{"formula": "tetragonal TiAl", "sg": "P4/mmm", "case": "L1_0 structure, under hydrostatic tension", "xc": "RPBE", "hydrostatic tensile stress at a mean linear strain of 12% [GPa]": 18.3, "hydrostatic tensile stress at a mean linear strain of 14% [GPa]": 18.8, "hydrostatic tensile stress at a mean linear strain of 16% [GPa]": 19.0, "hydrostatic tensile stress at a mean linear strain of 18% [GPa]": 18.9, "hydrostatic tensile stress at a mean linear strain of 20% [GPa]": 18.5}